Calculated properties

HSE06 ΔSCF predicts that a Ga atom (bonded to 2 P at 2.39 Å and 2 As at 2.45 Å; 0.7 Å into the GaAs from the interface) in a stack of pseudomorphic In0.5Ga0.5P/GaAs(001) (remark: atoms' shifts narrowly missed their lab check; one small model of the interface; the alloy is an ordered stand-in) has a Ga 2p chemical shift from the average binding energy in the bulk-like region of the GaAs of 0.07 eV.
HSE06 ΔSCF on r2SCAN geometries gives a Ga atom (neighbours O at 1.90, 1.91, 1.95 and 1.97 Å; H at 1.67 Å; nearest metal Zn at 2.88 Å; 1.67 Å from the defect) at interstitial H (charge -1; as H on metal; nearest metals Ga at 1.7 Å, Zn at 1.7 Å, In at 3.0 Å, Ga at 3.0 Å and In at 3.2 Å) in amorphous phase of In-Ga-Zn-O with 2:2:1 cation stoichiometry (remark: not checked against measurements; a learned potential made the glass; usually not the lowest form at this charge; includes a lasting rearrangement of the glass; without the cell's charged background, about 0.2 eV higher per unit of positive charge) a Ga 2p core-level shift (CLS) from the mean Ga binding energy in the pristine film of -0.17 eV.
HSE06 ΔSCF on r2SCAN geometries predicts that a Ga atom (with a share of the trapped electrons; neighbours O at 1.89, 1.96 and 1.96 Å; nearest metal Ga at 2.51 Å; 1.84 Å from the defect) at an O vacancy (charge 0; the missing O was bonded to 1 In and 2 Ga; nearest metals Ga at 1.6 Å, Ga at 1.8 Å, In at 2.3 Å, Zn at 2.9 Å and Zn at 3.0 Å) in InGaZnO4 in the amorphous state (remark: not checked against measurements; a learned potential made the glass) has a Ga 2p core-level shift (CLS) from the mean Ga binding energy in the pristine film of -0.30 eV.
HSE06 ΔSCF on r2SCAN geometries predicts that the nearest metal to an H on metal at interstitial H (charge -1) in amorphous In-Ga-Zn oxide (In:Ga:Zn = 1:1:2) (remark: not checked against measurements; a learned potential made the glass; without the cell's charged background, about 0.2 eV higher per unit of positive charge; some sites include a lasting rearrangement of the glass; most sites probably have a lower form) has a Ga 2p ⟨ΔEb⟩ over 5 Ga sites (zero at the mean Ga binding energy of the film without defects) of -0.12 eV, a Ga 2p binding energy minus its mean value in the defect-free film (minimum over 5 Ga sites) of -0.37 eV, a Ga 2p chemical shift with respect to the average Ga 2p binding energy in the defect-free film, highest of 5 sites where that atom is gallium of 0.20 eV, a Zn 2p ⟨ΔEb⟩ over 14 Zn sites (zero at the mean Zn binding energy of the film without defects) of 0.05 eV, a Zn 2p binding energy minus its mean value in the defect-free film (minimum over 14 Zn sites) of -0.30 eV and a Zn 2p chemical shift with respect to the average Zn 2p binding energy in the defect-free film, highest of 14 sites where that atom is zinc of 0.73 eV.
HSE06 ΔSCF on r2SCAN geometries predicts that a Ga atom (neighbours O at 1.83, 1.83, 1.83 and 1.89 Å; nearest metal Zn at 2.82 Å; 3.97 Å from the defect) at interstitial H (charge +1; as a hydroxyl; nearest metals Zn at 2.2 Å, Zn at 2.4 Å, Ga at 2.4 Å, Zn at 2.5 Å and Zn at 2.5 Å) in amorphous phase of In-Ga-Zn-O with 1:3:2 cation stoichiometry (remark: not checked against measurements; a learned potential made the glass; without the cell's charged background, about 0.2 eV higher per unit of positive charge) has a Ga 2p core-level shift (CLS) from the mean Ga binding energy in the pristine film of 0.12 eV.
r2SCAN ΔSCF predicts that a metal with a share of the trapped electrons at an O vacancy (charge 0) in a-Ga-Zn-O (cation ratio Ga:Zn = 2:1) (remark: not checked against measurements; a learned potential made the glass; some sites include a lasting rearrangement of the glass) has a Ga 2p ⟨ΔEb⟩ over 11 Ga sites (zero at the mean Ga binding energy of the film without defects) of -0.61 eV, a Ga 2p binding energy minus its mean value in the defect-free film (minimum over 11 Ga sites) of -1.35 eV, a Ga 2p chemical shift with respect to the average Ga 2p binding energy in the defect-free film, highest of 11 sites where that atom is gallium of -0.19 eV, a 1σ of the Ga 2p CLS (N = 11 sites with Ga as that atom) of 0.42 eV, an average Ga 2p chemical shift for gallium bonded to 3 O (8 sites, relative to the mean gallium binding energy in the defect-free film) of -0.49 eV and an average Ga 2p chemical shift for gallium bonded to 4 O (3 sites, relative to the mean gallium binding energy in the defect-free film) of -0.94 eV.
LAK ΔSCF on r2SCAN geometries predicts that a Ga atom (neighbours O at 1.80, 1.83 and 1.85 Å; H at 1.69 Å; nearest metal Ga at 3.11 Å; 1.69 Å from the defect) at an O vacancy holding one H (charge +1; as H on metal; the missing O was bonded to 2 In and 2 Ga; nearest metals Ga at 2.0 Å, In at 2.1 Å, Ga at 2.3 Å, In at 2.7 Å and Ga at 3.3 Å) in a-In-Ga-O (cation ratio In:Ga = 3:1) (remark: not checked against measurements; a learned potential made the glass; without the cell's charged background, about 0.2 eV higher per unit of positive charge) has a Ga 2p core-level shift (CLS) from the mean Ga binding energy in the pristine film of -0.13 eV.
r2SCAN ΔSCF predicts that P on O's site in beta-Ga2O3 (space group C2/m) (charge -1, on the O site with 3 Ga at 1.84 to 1.94 Å, atom: Ga with 3 O at 1.85 to 1.88 Å and 1 P at 2.19 Å, 2.2 Å from the defect) (remark: such values missed their lab check, which had only other elements) has a ΔEB(Ga 2p) relative to the same site in the perfect lattice of -0.75 eV, a Ga 2p binding energy minus its site-averaged value in the defect-free lattice of -0.71 eV, an initial-state contribution to the Ga 2p core-level shift relative to the same site in the perfect crystal of -0.31 eV and a core-hole screening component of the gallium 2p XPS chemical shift vs. the same crystallographic site in the defect-free crystal of -0.44 eV.
LAK ΔSCF on r2SCAN geometries predicts that a Ga atom (neighbours O at 1.82, 1.86, 1.89, 2.02 and 2.14 Å; nearest metal Zn at 3.01 Å) in amorphous phase of In-Ga-Zn-O with 1:2:1 cation stoichiometry (melt-quench model no. 3, without defects) (remark: not checked against measurements; a learned potential made the glass) has a Ga 2p core-level shift (CLS) from the mean Ga binding energy in the pristine film of 0.35 eV.
r2SCAN ΔSCF on HSE06 geometries gives a Ga atom (bonded to 4 O at 1.82 to 1.95 Å; 2.5 Å from the defect's centre; 5.1 Å into the amorphous InGa3Zn2O8 from the interface) at an O vacancy (charge +2; 4.1 Å into the amorphous InGa3Zn2O8 from the interface) in a stack of a-HfO2 on a-InGa3Zn2O8 (remark: atoms' shifts narrowly missed their lab check; one small model of the interface; includes a wider rearrangement of the stack; atoms move off their sites) a change in the same atom's Ga 2p binding energy on introducing the defect of 0.69 eV.
LAK ΔSCF on r2SCAN geometries predicts that a Ga atom (neighbours O at 1.84, 1.93, 1.96 and 2.08 Å; H at 1.60 Å; nearest metal Ga at 2.86 Å; 1.6 Å from the defect) at interstitial H (charge -1; as H on metal; nearest metals Ga at 1.6 Å, Ga at 1.7 Å, Ga at 2.9 Å, Ga at 3.1 Å and Ga at 3.2 Å) in amorphous phase of In-Ga-Zn-O with 1:4:1 cation stoichiometry (remark: not checked against measurements; a learned potential made the glass; usually not the lowest form at this charge; without the cell's charged background, about 0.2 eV higher per unit of positive charge) has a Ga 2p core-level shift (CLS) from the mean Ga binding energy in the pristine film of -0.17 eV.
PBEsol ΔSCF on HSE06 geometries predicts that a Ga atom (bonded to 1 H at 1.84 Å and 4 N at 1.98 to 2.04 Å; bonded to the added H; 4.2 Å into the Al0.25Ga0.75N from the interface at the Ga face (0001) of GaN) (the higher in binding energy of 2 such) at interstitial H (charge -1; 4.8 Å into the Al0.25Ga0.75N from the interface at the Ga face (0001) of GaN) in a stack of pseudomorphic Al0.25Ga0.75N/GaN(0001) (remark: atoms' shifts narrowly missed their lab check; one small model of the interface; the alloy is an ordered stand-in) has a change in the same atom's Ga 2p binding energy on introducing the defect of -0.67 eV, a Ga 2p core-level shift in the initial-state approximation, with respect to the same atom in the absence of the defect of -0.68 eV and a final-state contribution to the Ga 2p core-level shift relative to the same atom without the defect of 0.01 eV.